First-principles data

1. β-Si₃N₄(0001) surface with 6.0 NH₂/nm² and 6.0 NH/nm², reaction N-SiH2(NEt2)* + N2H4 → N-SiH2(NHNH2)* + HNEt2 (co-reactant's ligand exchange; following N-H* + SiH2(NEt2)2 → N-SiH2(NEt2)* + HNEt2; the grafted Si is bonded to one NH of the surface), computational cell spanning 1.50 nm^2: RPBE//r2SCAN+rVV10 (remark: r2SCAN+rVV10 missed its lab check on barriers) reaction barrier with respect to the adsorbed initial state 1.35 eV, saddle-point energy relative to the reactant asymptote 1.50 eV, backward activation energy from the adsorbed product complex 1.48 eV, overall barrier height including desorption, max(E_j − E_i) over all states i and later states j 1.50 eV
2. α-phase Al₂O₃(0001) surface after hydroxylation, with an areal density of bridging OH of 15.3 nm⁻², reaction O-AlEt2* + O3 → O-AlEt(CH2CH2-OOOH)* (oxidant's insertion; following O-H* + AlEt3 → O-AlEt2* + C2H6; the grafted Al is bonded to one O and one OH of the surface), 1.37 nm² simulation cell: RPBE//r2SCAN+rVV10 (remark: not checked against measurements; a barrierless path may exist; a lower path may exist; its electronic state is in doubt; one determinant describes ozone poorly) energy barrier measured from the adsorbed state 0.35 eV
3. clean AlN(10-10) surface, reaction GeH4(g) → GeH3* + H* (dissociative adsorption; GeH3 goes to the Al atom and H to the N atom) at two top atoms that face each other across a trough (bare Al and bare N), 1.23 nm² simulation cell: HSE06-D3(BJ)//r2SCAN+rVV10 (remark: r2SCAN+rVV10 missed its lab check on barriers) energy barrier measured from the adsorbed state 0.36 eV, ΔE_TS with reactants at infinite separation as reference -0.33 eV, activation energy for the back reaction 1.84 eV
4. clean InAs(110) surface, reaction Ga(C2H5)3(g) → Ga(C2H5)2* + C2H5* (dissociative adsorption; Ga(C2H5)2 goes to the As atom and C2H5 to the In atom) at two bonded surface atoms (bare In and bare As), 1.57 nm² simulation cell: HSE06-D3(BJ)//r2SCAN+rVV10 (remark: r2SCAN+rVV10 missed its lab check on barriers; a higher saddle may lie on the way; a lower path may exist) energy barrier measured from the adsorbed state 0.52 eV, ΔE_TS with reactants at infinite separation as reference -1.02 eV, activation energy for the back reaction 0.62 eV, ΔE‡_overall, largest rise from any state to a subsequent one 0.52 eV
5. bare rutile GeO2(110), etch step *GeCl2 + HCl(g) → *GeCl2-Cl + H (on 1 O) (HCl splitting its H-Cl bond; once the site has reacted with 2 HCl), 1.07 nm² cell: HSE06-D3(BJ)//r2SCAN+rVV10 (remark: not checked against measurements; sensitive to the slab's thickness) activation energy E_a with respect to the adsorbed reactant state 1.26 eV, saddle-point energy relative to the separated-reactant asymptote 0.73 eV, effective activation energy E_a,eff (greatest rise from any state to any later state) 1.26 eV
6. 2×2 adatom structure of clean Si(111), reaction Si(SiH3)4(g) → Si(SiH3)3* + SiH3* (dissociative adsorption; Si(SiH3)3 goes to the Si adatom and SiH3 to the Si rest atom) at an adatom and the nearest rest atom (bare Si and bare Si), 1.54 nm² simulation cell: RPBE//r2SCAN+rVV10 (remark: r2SCAN+rVV10 missed its lab check on barriers) energy barrier measured from the adsorbed state 0.36 eV, ΔE_TS with reactants at infinite separation as reference 0.71 eV, activation energy for the back reaction 2.06 eV, ΔE‡_overall, largest rise from any state to a subsequent one 0.71 eV
7. ScF₃(100), fivefold site, ligand transfer F* + Zn(CH3)2 → CH3* + ZnF(CH3), which hands CH3 to a top Sc atom (originally bonded to 5 F), in-plane supercell area: 1.62 nm2: RPBE//r2SCAN+rVV10 (remark: r2SCAN+rVV10 missed its lab check on barriers; no saddle was found; the product has a lower form) energy barrier from the adsorbed state 1.79 eV, highest overall barrier between any state and a later state, with the desorption step counted 2.12 eV
8. α-cristobalite SiO2(101) with 4.9 single silanols per nm², reaction O-SiHCl2* + N2O → O-SiCl2(OH)* + N2 (oxidant's insertion; following O-H* + SiHCl3 → O-SiHCl2* + HCl; the grafted Si is bonded to one O of the surface), 1.63 nm² cell: RPBE//r2SCAN+rVV10 (remark: not checked against measurements) reaction barrier with respect to the adsorbed initial state 2.03 eV, saddle-point energy relative to the reactant asymptote 2.10 eV, backward activation energy from the adsorbed product complex 5.47 eV, overall barrier height including desorption, max(E_j − E_i) over all states i and later states j 2.10 eV
9. Ge(111) with a monolayer of H (one on each outermost Ge atom), etch step (*Ge)GeH2(OH) + HCl(g) → *GeH + GeH2Cl(OH)(g) (HCl breaking the last Ge-Ge back bond), lateral cell size: 1.25 nm²: HSE06-D3(BJ)//r2SCAN+rVV10 with a CCSD(T) cluster correction (remark: r2SCAN+rVV10 missed its lab check on barriers) activation energy E_a with respect to the adsorbed reactant state 1.89 eV, saddle-point energy relative to the separated-reactant asymptote 1.54 eV, backward barrier from the surface-bound products 1.91 eV
10. hydroxylated (010) surface of β-Ga₂O₃ with terminal and bridging OH densities of 5.8 and 5.8 nm⁻², respectively, reaction O-H* + O-ZnEt* → (O)2Zn* + C2H6 (later ligand exchange; following O-H* + ZnEt2 → O-ZnEt* + C2H6; the grafted Zn is bonded to one O and two OH of the surface), 1.37 nm² simulation cell: r2SCAN+rVV10 (remark: this method missed its lab check on barriers; a higher saddle may lie on the way) activation energy 1.25 eV, backward barrier from the adsorbed products 1.66 eV
11. amorphous Ta2O5, reaction Ta-O + CH3OH → Ta-OCH3 + H-O of one molecule with one Ta-O bond, at one 2.11 Å bond picked as typical, with the attacked Ta bonded to 6 O, and the leaving O to 3 Ta at angles of 104° and 127° to the bond: r2SCAN+rVV10 (remark: barely checked against measurements; a learned potential made the glass; other bonds change too; probably about 0.2 eV too low, to judge by coupled cluster on molecules; the search is unsure in glasses with a metal; the attacked bond doesn't fully break) activation energy E_a from the lowest-energy pre-reaction state at the bond 0.74 eV
12. hydroxylated monoclinic HfO2(-111), with 2.3 terminal OH and 2.3 bridging OH per nm², reaction O-H* + SiI4 → O-SiI3* + HI (first ligand exchange), 1.31 nm² cell: r2SCAN+rVV10 (remark: this method missed its lab check on barriers; a higher saddle may lie on the way; the reference surface relaxed to a lower form; the saddle may be that of another motion; the surface rearranged as it relaxed) E_act, referenced to an intermediate 0.70 eV, saddle-point energy relative to the reactant asymptote -1.16 eV, reverse barrier, transition-state energy minus that of an intermediate 1.23 eV, overall barrier height including desorption, max(E_j − E_i) over all states i and later states j 1.14 eV
13. WO₃ in non-crystalline form, reaction W-O + H2O → W-OH + H-O of one molecule with one W-O bond, scission of a representative 1.83 Å bond, with 6 O around the attacked tungsten and 2 W subtending 112° at the leaving oxygen: r2SCAN+rVV10 (remark: barely checked against measurements; a learned potential made the glass; other bonds change too; its cells are open ones, with large voids; probably about 0.2 eV too low, to judge by coupled cluster on molecules; the search is unsure in glasses with a metal; includes the molecule's move from another atom, where it may react more easily; the attacked bond doesn't fully break) activation energy E_a from the lowest-energy pre-reaction state at the bond 1.68 eV
14. borophosphosilicate glass with a 3:2:14 molar ratio of boron to phosphorus to silicon (model composition Si₂₈B₆P₄O₇₅), reaction B-O + CH3OH → B-OCH3 + H-O of one molecule with one B-O bond, for cleavage of one typical 1.36 Å bond between the B under attack (bound to 3 O) and the departing O (bound to 1 B and 1 Si, bond angle 139°): PBE0-D3(BJ) on r2SCAN+rVV10 geometries (remark: barely checked against measurements; the glass is a bond-switching model; other bonds change too; probably about 0.2 eV too low, to judge by coupled cluster on molecules; includes the molecule's move from another atom, where it may react more easily) activation energy E_a from the lowest-energy pre-reaction state at the bond 1.71 eV
15. hydroxylated monoclinic ZrO₂(-111), with 4.5 bridging OH per nm², reaction O-H* + Sn(NMe2)4 → O-Sn(NMe2)3* + HNMe2 (first ligand exchange), computational cell spanning 1.33 nm^2: RPBE//r2SCAN+rVV10 (remark: r2SCAN+rVV10 missed its lab check on barriers) reaction barrier with respect to the adsorbed initial state 0.37 eV, saddle-point energy relative to the reactant asymptote 1.24 eV, backward activation energy from the adsorbed product complex 0.30 eV
16. H-terminated InN(000-1), reaction Ga(CH3)3(g) + H* → Ga(CH3)2* + CH4(g) (exchange with a surface group; the molecule's C atom bonds to the surface group's H atom, and the rest of the molecule stays on the surface) at a surface N atom, θ_H = 0.75 ML, cell area 1.30 nm²: HSE06-D3(BJ)//r2SCAN+rVV10 (remark: not checked against measurements) energy barrier measured from the adsorbed state 1.70 eV, ΔE_TS with reactants at infinite separation as reference -0.32 eV, backward barrier from the adsorbed products 0.77 eV
17. clean GaN(10-10) surface, reaction B(C2H5)3(g) → B(C2H5)2* + C2H5* (dissociative adsorption; B(C2H5)2 goes to the N atom and C2H5 to the Ga atom) at two top atoms that face each other across a trough (bare Ga and bare N), 1.32 nm² simulation cell: rev-vdW-DF2//r2SCAN+rVV10 (remark: r2SCAN+rVV10 missed its lab check on barriers) energy barrier measured from the adsorbed state 0.58 eV, ΔE_TS with reactants at infinite separation as reference -0.84 eV, activation energy for the back reaction 0.78 eV, ΔE‡_overall, largest rise from any state to a subsequent one 0.58 eV
18. W(110) whose terrace holds 0.9 F atoms per nm², etch step *WO + *F → WOF(g) (the W is an adatom, and takes F from the terrace), in-plane supercell area: 1.13 nm2: RPBE//r2SCAN+rVV10 (remark: not checked against measurements; a higher saddle may lie on the way; the saddle may be that of another motion) activation energy 0.14 eV, backward barrier from the adsorbed product state 1.16 eV
19. bare Al(111) surface, reaction F* + SiF3* → SiF4 (ligand's removal by a reducing agent's fragment; following SiF4 → SiF3* + F*; the grafted Si is bonded to one Al of the surface), 1.10 nm² simulation cell: rev-vdW-DF2//r2SCAN+rVV10 (remark: not checked against measurements; the reference surface isn't in its lowest form) activation energy 0.25 eV
20. hydroxylated anatase TiO₂(001) with 4.7 terminal OH/nm², reaction O-H* + O-TiF3* → (O)2TiF2* + HF (later ligand exchange; following O-H* + TiF4 → O-TiF3* + HF; the grafted Ti is bonded to one O and one OH of the surface), 1.28 nm² simulation cell: HSE06-D3(BJ)//r2SCAN+rVV10 (remark: r2SCAN+rVV10 missed its lab check on barriers) activation energy 0.64 eV, backward barrier from the adsorbed products 0.22 eV, energetic span δE, max(E_j − E_i) with state j after state i, desorption included 0.72 eV
21. HfF₄(100) slab, ligand transfer F* + Al(CH3)3 → CH3* + AlF(CH3)2, which hands CH3 to a top Hf atom (originally bonded to 6 F; already with 2 CH3 in place of as many F), in-plane supercell area: 1.52 nm2: RPBE//r2SCAN+rVV10 (remark: r2SCAN+rVV10 missed its lab check on barriers; a higher saddle may lie on the way; a lower path may exist; the barrier may be largely the molecule's release from another site; the saddle covers only part of the step; the saddle may be that of another motion) energy barrier from the adsorbed state 1.76 eV, saddle-point energy relative to the separated reactants 1.83 eV
22. clean GaP(001)-2×4 with mixed dimers, reaction Sb(CH3)3(g) → Sb(CH3)2* + CH3* (dissociative adsorption; Sb(CH3)2 goes to the P atom and CH3 to the Ga atom) at the two atoms of one dimer (bare Ga and bare P), 2.36 nm² cell: r2SCAN+rVV10 (remark: this method missed its lab check on barriers) reaction barrier with respect to the adsorbed initial state 1.61 eV, saddle-point energy relative to the reactant asymptote 0.65 eV, backward energy barrier 1.86 eV
23. Zn₂SiO₄ in non-crystalline form, reaction Si-O + NH3 → Si-NH2 + H-O of one molecule with one Si-O bond, for cleavage of one typical Si–O bond of length 1.61 Å, Si center bound to 4 O, departing O bound to 1 Si and 2 Zn, angles at O of 108° and 143° to the bond: r2SCAN+rVV10 (remark: barely checked against measurements; a learned potential made the glass; other bonds change too; probably about 0.2 eV too low, to judge by coupled cluster on molecules; the search is unsure in glasses with a metal; includes the molecule's move from another atom, where it may react more easily; the attacked bond doesn't fully break) activation energy E_a from the lowest-energy pre-reaction state at the bond 1.75 eV
24. otherwise bare GaN(10-10), reaction H* + H* → H2(g) (recombinative desorption) at two bonded surface atoms (Sc-H and N-H), 1.32 nm² simulation cell: r2SCAN+rVV10 (remark: this method missed its lab check on barriers) activation energy 0.84 eV, backward barrier from the adsorbed products 0.29 eV, energetic span δE, max(E_j − E_i) with state j after state i, desorption included 0.84 eV
25. hydrogenated amorphous silicon, with 10% H (modelled as H12Si108), reaction Si-H + CH3OH → Si-OCH3 + H2 of one molecule with one Si-H bond, at the bond with the lowest transition state found: r2SCAN+rVV10 (remark: barely checked against measurements; a learned potential made the glass; probably about 0.2 eV too low, to judge by coupled cluster on molecules) activation energy E_a from the lowest-energy pre-reaction state at the bond 1.36 eV
26. amorphous GeSe, reaction Ge-Ge + NH3 → Ge-NH2 + H-Ge of one molecule with one Ge-Ge bond, mean over 3 typical bonds: r2SCAN on r2SCAN+rVV10 geometries (remark: barely checked against measurements; a learned potential made the glass; probably about 0.2 eV too low, to judge by coupled cluster on molecules; many such bonds gave no path; at some sites the attacked bond doesn't fully break; at some sites it includes the molecule's move from another atom, where it may react more easily) activation energy E_a from the lowest-energy pre-reaction state at the bond 2.00 eV
27. bare Ta(110), etch step CF4(g) → CF (on 3 Ta) + 3 F (each on 3 Ta) (CF4 breaking its C-F bond), 1.23 nm² cell: rev-vdW-DF2//r2SCAN+rVV10 (remark: not checked against measurements) energy barrier from the adsorbed state 0.89 eV, saddle-point energy relative to the separated reactants 0.78 eV, energy barrier for the back reaction 7.58 eV, max_(i<j) (E_j − E_i) along the reaction path 0.89 eV
28. otherwise bare GaAs(110), reaction PHC(CH3)3* → PH* + H* + CH2C(CH3)2(g) (β-hydride elimination; the group's β H atom goes to a surface As atom that is three or more bonds from its site) at two bonded surface atoms (Ga-PHC(CH3)3 and As-H), 1.35 nm² simulation cell: HSE06-D3(BJ)//r2SCAN+rVV10 (remark: not checked against measurements; a higher saddle may lie on the way) activation energy 2.62 eV, reverse barrier height with respect to an intermediate 1.32 eV
29. hydroxylated In₂O₃ (bixbyite) (111), 3.4 bridging OH/nm^2, reaction O-SnMe(NMe2)2* + H2O → O-SnMe(NMe2)(OH)* + HNMe2 (co-reactant's ligand exchange; following O-H* + SnMe(NMe2)3 → O-SnMe(NMe2)2* + HNMe2; the grafted Sn is bonded to one O of the surface), 1.78 nm² simulation cell: ωB97M-V//r2SCAN+rVV10 (remark: r2SCAN+rVV10 missed its lab check on barriers; the barrier may be largely the molecule's release from another site) energy barrier measured from the adsorbed state 0.65 eV, ΔE_TS with reactants at infinite separation as reference -0.17 eV, backward barrier from the adsorbed products 0.60 eV, energetic span δE, max(E_j − E_i) with state j after state i, desorption included 0.65 eV
30. β-ZrF4(-111), ligand transfer F* + SiCl2(CH3)2 → Cl* + SiFCl(CH3)2, which hands Cl to a top Zr atom (originally bonded to 6 F), 1.80 nm² cell: ωB97M-V//r2SCAN+rVV10 (remark: r2SCAN+rVV10 missed its lab check on barriers; the barrier may be largely the molecule's release from another site) energy barrier from the adsorbed state 1.06 eV, saddle-point energy relative to the separated reactants 0.34 eV, backward barrier from the adsorbed product state 1.05 eV, highest overall barrier between any state and a later state, with the desorption step counted 1.06 eV
31. InF₃(01-12) slab, ligand transfer F* + SOCl2 → Cl* + SOFCl, which hands Cl to a top In atom (originally bonded to 6 F), in-plane supercell area: 1.17 nm2: RPBE//r2SCAN+rVV10 (remark: r2SCAN+rVV10 missed its lab check on barriers; the barrier may be largely the molecule's release from another site) energy barrier from the adsorbed state 0.40 eV, saddle-point energy relative to the separated reactants 0.64 eV, backward barrier from the adsorbed product state 0.34 eV, highest overall barrier between any state and a later state, with the desorption step counted 0.64 eV
32. SrO termination of the clean tetragonal SrTiO₃(001) surface, etch step COF2(g) → COF (on 1 O and 2 Sr) + F (on 3 Sr and 1 Ti), with the surface's Ti-O, Sr-O and Sr-O parted (COF2 breaking its C-F bond), in-plane supercell area: 1.21 nm2: r2SCAN+rVV10 (remark: not checked against measurements; no saddle was found) energy barrier from the start of the reaction path 0.00 eV